tetragonal KTlSe2 (#140) by HSE06 hybrid DFT => calculated smallest valence-to-conduction band separation at the same k-point 2.01 eV
monoclinic NaAuSeS (#8) by HSE06 hybrid DFT => calculated energy band gap 0.69 eV
monoclinic Li2NiFeO4 (#10) by r2SCAN meta-GGA (remark: the magnetic order is undecided) => maximum on-site magnetic moment 3.83 μB, spontaneous magnetization 1.00 T, spin polarization ratio at the Fermi energy (absolute value) 100 %, energy by which FM order is favored over the best competing order 1 meV per magnetic atom
hexagonal Zr2CuAs2 (#194) by DFT (PBEsol) => average volume per atom 17.5 Å^3/atom